DFT results

formula	space group	system	method	remark	result
Sn2Pt3S2Se8	P3m1	neutral Se interstitial, 45-atom cell	r2SCAN+D3(BJ)	-	density of states within about 0.4 eV of the Fermi level 0.139 states/eV per atom
Ti5In3	P63/mcm	Al substituting for In, 1 in 12	PBEsol	-	density of states within about 0.4 eV of the Fermi level 1.196 states/eV per atom
Fe5Ga3	Cmmm	-	r2SCAN	-	density of states within about 0.4 eV of the Fermi level 0.464 states/eV per atom; spin polarisation near the Fermi level -33.35 %; largest spin moment on one atom 2.777 μB
TaWGeSi₃	P4mm	substitutional vanadium on the tungsten site, substitution level 1/4	HSE06	-	density of states within about 0.4 eV of the Fermi level 0.212 states/eV per atom
Nb₃Mo₅	Im3̄m	substitutional zirconium on the niobium site (Zr_Nb), substitution level 1/12	r2SCAN	-	density of states within about 0.4 eV of the Fermi level 0.575 states/eV per atom
CoTa2Se6	C2/m	-	LDA	-	density of states within about 0.4 eV of the Fermi level 0.699 states/eV per atom
YNi₃Si₃	I4/mmm	neutral vacancy on the nickel sublattice (V_Ni) (5-fold site), 28-site supercell	r2SCAN	-	density of states within about 0.4 eV of the Fermi level 0.394 states/eV per atom
Ti3NbGe8	C222	Zr substituting for Ti (site 2 of 2), 1 in 6	r2SCAN	-	density of states within about 0.4 eV of the Fermi level 0.307 states/eV per atom
Zr₂TaTe₆	C2/m	-	SCAN+rVV10	-	density of states within about 0.4 eV of the Fermi level 0.443 states/eV per atom
Mg₃Y₃AuAgCu	P3	neutral copper antisite on the magnesium site (Cu_Mg), 27-site supercell	PBEsol	-	density of states within about 0.4 eV of the Fermi level 0.786 states/eV per atom
CaRu₂BSnSi	P4mm	-	r2SCAN	-	density of states within about 0.4 eV of the Fermi level 0.272 states/eV per atom; energy of mixing from CaRu2BSi2 and CaRu2BSn2 in the P4/mmm structure -31.31 meV/atom
Al₄B₄N₇P	Pm	-	revTPSS	-	density of states within about 0.4 eV of the Fermi level 0.102 states/eV per atom
LaScGa₂	Fm3̄m	neutral scandium antisite on the lanthanum site (Sc_La), 32-site supercell	r2SCAN+D3(BJ)+SOC	-	density of states within about 0.4 eV of the Fermi level 0.566 states/eV per atom
ScCu5Ga7	C2	-	HSE06	-	density of states within about 0.4 eV of the Fermi level 0.215 states/eV per atom
Hf₂V₃Pt	R3̄m	-	rev-vdW-DF2	-	density of states within about 0.4 eV of the Fermi level 0.895 states/eV per atom
TaNbW₄Mo₂	P4̄m2	neutral vacancy on the tantalum sublattice (V_Ta), 32-site supercell	HSE06	-	density of states within about 0.4 eV of the Fermi level 0.464 states/eV per atom
CaCo₅	P6/mmm	-	r2SCAN	-	density of states within about 0.4 eV of the Fermi level 0.912 states/eV per atom; spin polarisation near the Fermi level -74.21 %; largest spin moment on one atom 1.972 μB
HfTaC2	R-3m	-	TPSS	-	density of states within about 0.4 eV of the Fermi level 0.269 states/eV per atom
MgAgF4	P21/c	neutral F vacancy (3-fold site), 24-atom cell	PBEsol	doubtful: the average over energy may be far from the value at the Fermi level itself, and can even change the other way	density of states within about 0.4 eV of the Fermi level 0.406 states/eV per atom
Al₈C₃N₄	R3̄m	-	PBEsol	-	density of states within about 0.4 eV of the Fermi level 0.087 states/eV per atom
In₄Ag₇AuBi₂Sb₂	Cm	-	r2SCAN	-	density of states within about 0.4 eV of the Fermi level 0.371 states/eV per atom
Ca2PtZn3Ga4	P-4m2	-	r2SCAN	-	density of states within about 0.4 eV of the Fermi level 0.413 states/eV per atom
tetragonal AlPt3	P4/mbm	Bi replacing Al, on 1 of 8 sublattice sites	rev-vdW-DF2	-	density of states within about 0.4 eV of the Fermi level 0.511 states/eV per atom
La₄Te₇	Cmm2	substitutional iodine on the tellurium site (I_Te) (5-fold site), substitution level 1/21	HSE06	-	density of states within about 0.4 eV of the Fermi level 0.143 states/eV per atom